DFT results

Within r2SCAN molecular dynamics, a recoiling Si atom in SiC (P63mc) (4H polytype, on one of the polytype's inequivalent sites, bonded to 4 C, 192-atom cell at 0 K, kicked along [0.71 0.07 -0.78 1], 22° from pointing at a bonded neighbour, on a line that passes 0.7 Å from the C atom 1.8 Å ahead, one trajectory after a recoil of 67.5 eV) is found to have a PE at 3.67 fs, referenced to the perfect lattice of 12.66 eV, a PE at 5.32 fs, referenced to the perfect lattice of 19.64 eV, a PE at 7.17 fs, referenced to the perfect lattice of 15.87 eV, a PE at 11.22 fs, referenced to the perfect lattice of 19.91 eV, a PE at 16.64 fs, referenced to the perfect lattice of 31.59 eV and a PE at 24.56 fs, referenced to the perfect lattice of 35.20 eV.

Within r2SCAN molecular dynamics, the Al primary knock-on atom (PKA) in aluminum oxide (Al2O3) (corundum structure, PKA coordinated by 6 O, 190-atom supercell at 0 K, recoil direction [1 -0.81 -0.19 -0.49], 39° from the direction to a bonded neighbor, impact parameter 0.7 Å with the Al atom 3.1 Å ahead, single trajectory, PKA energy 56.3 eV) is found to have a PE at 3.37 fs, referenced to the perfect lattice of 5.20 eV, a PE at 5.09 fs, referenced to the perfect lattice of 9.91 eV, a PE at 7.52 fs, referenced to the perfect lattice of 11.70 eV, a PE at 10.82 fs, referenced to the perfect lattice of 17.69 eV, a PE at 16.24 fs, referenced to the perfect lattice of 29.54 eV and a PE at 24.61 fs, referenced to the perfect lattice of 25.26 eV.